formula, symmetry, case, method, remark, result
α-gallium(III) oxide, R-3c, Se_O center, DD-RSH-CAM, an unsure finite-size correction; the host's gap may be too wide, transition level above valence band (+6/+5) 1.90 eV; transition level below conduction band (+6/+5) 4.00 eV
wurtzite gallium nitride, P63mc, "B_Ga-Sc_Ga associate, charge 0, Cs symmetry, local vibrational mode: the highest of 6", r2SCAN meta-GGA, -, isotope shift of the harmonic wavenumber (¹⁰B in place of ¹¹B at the defect's B) 20.4 cm-1
gaseous SiHFCl, -, name: chlorofluorosilyl radical, binary-encounter-Bethe (BEB) theory on G0W0 levels//ωB97X-D3(BJ), not checked against measurements, electron energy at the peak of the ionization cross section 76 eV
zinc-blende GeSi, -, "Ir_Si center, ordered approximant, net defect charge +1 e", PBEsol (partly with r2SCAN force constants) + T-matrix, "not checked against measurements; from a small supercell, whose images affect the defect strongly; the real, disordered material conducts heat much less well", "lowest resonant phonon-scattering frequency (sharp or broad, from the scattering phase shifts) 1.8 THz"
polar orthorhombic (Pca21) Hf0.5Zr0.5O2 with Ga on 6.25% of the cation sites and P on 6.25% of the cation sites, -, "stress-free, one quasi-random Hf14Zr14Ga2P2O64 cell", HSE06 hybrid DFT, not checked against measurements, mean optical permittivity 4.36
non-polar Pbcn phase of ZrO2 with 12.5% of the cations replaced by Sc and 6.25% by W, -, "stress-free, Zr26Sc4W2O64 SQS supercell, one configuration", r2SCAN+rVV10, not checked against measurements, shortest edge of the pseudocubic cell 4.985 Å; middle edge of the pseudocubic cell 5.176 Å; longest edge of the pseudocubic cell 5.630 Å
the aqueous cleavage of the Si-O bond of Si(OH)3-OB(OH)2 (a cluster model of borosilicate glass) by H2F3⁻, -, "3 further explicit waters, etchant at 1 mol/L, associative path", ωB97M-V/SMD//B3LYP-D4, this method missed its lab check, "Gibbs energy of the reactant complex relative to the separated reactants (25 °C) 5.4 kJ/mol; Gibbs energy of the first transition state relative to the separated reactants (Si-F forms, 25 °C) 34.3 kJ/mol; Gibbs energy of the intermediate relative to the separated reactants (adduct, 25 °C) 20.5 kJ/mol; Gibbs energy of the second transition state relative to the separated reactants (Si-O breaks and 2 H transfers, 25 °C) 29.5 kJ/mol; Gibbs energy of the product complex relative to the separated reactants (25 °C) -13.3 kJ/mol"
"bare NiSi(010) surface, indexed in Pnma with b as the shortest axis", -, "etch step CH3F(g) → CH3 (on 2 Ni) + F (on 1 Si) (CH3F breaking its C-F bond), surface unit cell of 1.13 nm²", RPBE//r2SCAN+rVV10, "not checked against measurements; the surface is metastable, as it has a lower form", "energy of the same dissociation (from the separated reactants to its lowest product found, which may be bonded otherwise than in the equation) -2.63 eV"
amorphous HfO2 on an amorphous In2O3 substrate, -, In atom (bonded to 5 O at 2.08 to 2.18 Å; 2.5 Å from the defect's centre; 1.3 Å into the amorphous In2O3 from the interface) at an O vacancy with 2 N in place of 2 O beside it (charge +6; 1.3 Å into the amorphous In2O3 from the interface) in a stack, HSE06 hybrid DFT, one small model of the interface; includes a wider rearrangement of the stack; an unsure alignment; atoms move off their sites, intrinsic-atomic-orbital (IAO) charge of In (ground state) 1.23 e
Co(CO)3⁺ + SiH3⁻ channel in the electron-impact ion-pair dissociation of gas-phase Co(SiH3)(CO)3, -, -, CCSD(T)//ωB97X-D3(BJ), not checked against measurements; some of this molecule's thresholds have a large triples correction, thermochemical threshold energy at 0 K 8.62 eV
clean rutile TiO2(110) slab, -, "ordered monolayer of the thiol C11H22S (R-SH → RS* + H*, R = undec-10-enyl, H* on a surface anion), 2-molecule cell, 3.49 molecules/nm²", rev-vdW-DF2, "this kind of calculation missed its lab check; sensitive to the slab's thickness; protons moved, so the layer isn't quite the equation's product", "monolayer thickness (from the uncoated surface's top atom to the molecules', not counting H) 10.5 Å"
Si(110) with a monolayer of H (one on each outermost Si atom), -, "etch step (*Si)Si(OH)3 + H2O(g) + NH3(g) → *SiH + NH3(g) + Si(OH)4(g) (H2O breaking the last Si-Si back bond, with NH3 as the proton's relay; once the site has reacted with 2 H2O), 1.25 nm² supercell", r2SCAN+rVV10, "its k-points omit Γ, so the gap may be too wide; may include the relief of strain in an etched pit", "theoretical gap of the thin slab with its surface states (after the step, with any gaseous product gone) 2.12 eV"